- tetragonal Al4AuBa2Ge3 in P-4m2: DFT-r2SCAN R(450 nm) 55 %, R(550 nm) 56 %, R(633 nm) 53 %, R(650 nm) 53 %
- Ca2AuIn3 in Pmm2: DFT-r2SCAN bandgap calculated with spin–orbit coupling (SOC) 0.00 eV
- monoclinic SrRb2GeCl6 in P21/c: r²SCAN+rVV10 CBM effective mass 1.10 m_e
- Sr2Cu(SeO3)2Cl2 in P21/c: r²SCAN+U Cu NQCC (absolute value) 98.4 MHz, highest Cu NQR frequency 49.2 MHz, Se-site V_zz -35.5 ×10²¹ V/m², (V_xx − V_yy)/V_zz at the Se site 0.16, Cl-site V_zz -4.41 ×10²¹ V/m², (V_xx − V_yy)/V_zz at the Cl site 0.78
- tetragonal Nb2SrLiO6F in I-4m2: DFT-r2SCAN E_f -3.10 eV atom⁻¹
- tetragonal AlFeTa4 in P4/mcc: DFT-r2SCAN elastic stiffness C11 311 GPa, elastic stiffness C12 146 GPa, elastic stiffness C13 115 GPa, elastic stiffness C33 366 GPa, elastic stiffness C44 112 GPa, elastic stiffness C66 105 GPa
- zinc blende LaN: DFT-r2SCAN ⟨V_Bader⟩(La) 23.8 Å3, ⟨V_Bader⟩(N) 20.2 Å3
- triclinic PaBr11 in P-1: r²SCAN+rVV10 nearest-neighbour Br–Br distance 2.44 Å, Pa–Br nearest-neighbor distance 2.67 Å
- tetragonal CuPr2BaO5 in P4/mbm: DFT-r2SCAN site-projected moment m(Cu), neglecting 4f moments 0.61 μ_B
- rhombohedral Zn2Hf2C in R-3m: DFT-r2SCAN C_abs/V of a small sphere in water (400–700 nm) 14 μm²/μm³, C_abs/V of a small sphere in water (700–1350 nm) 2.6 μm²/μm³
- BaRhSi3 in I4mm: DFT-r2SCAN lightness (L*) 76, CIE 1976 a* coordinate 4, colour coordinate b* 8, chroma C* 9
- triclinic Ni2CoMn3P6O24 in P1: r²SCAN+U E_f -2.10 eV atom⁻¹
- trigonal Zn2HgRb3F9 in P-3m1: DFT-r2SCAN Zn–F nearest-neighbor distance 2.02 Å, Hg–F nearest-neighbor distance 2.28 Å, Rb–F nearest-neighbor distance 2.96 Å
- hexagonal Al5Ba5Ge in P-6m2: DFT-r2SCAN electronic DOS at the Fermi energy 0.31 per eV per atom
- hexagonal Zn3Ni2Mg in P6/mmm: DFT-r2SCAN Ni-site V_zz -2.87 ×10²¹ V/m², (V_xx − V_yy)/V_zz at the Ni site 0.23, Ni NQCC (absolute value) 11.2 MHz, highest Ni NQR frequency 5.67 MHz
- C12H24INaO6 in R-3: r²SCAN+rVV10 number of electrons in occupied 1s states per H atom 0.7, centre of gravity of the occupied H 1s states with respect to the top of the valence band -5.52 eV, number of electrons in occupied 2p states per C atom 2.7, centre of gravity of the occupied C 2p states with respect to the top of the valence band -5.97 eV, number of electrons in occupied 2p states per O atom 4.2, centre of gravity of the occupied O 2p states with respect to the top of the valence band -4.34 eV